DFT results

* monoclinic In4BAs3Sb2 (space group Cm, No. 8): GGA-PBEsol (remark: without LO-TO splitting) highest zone-center phonon frequency 567 cm⁻¹
* tetragonal LaSc4 (space group I4/mmm, No. 139), uniaxial strain ∥ [001]: +2.4%: GGA-PBEsol (remark: without LO-TO splitting) highest zone-center phonon frequency 203 cm⁻¹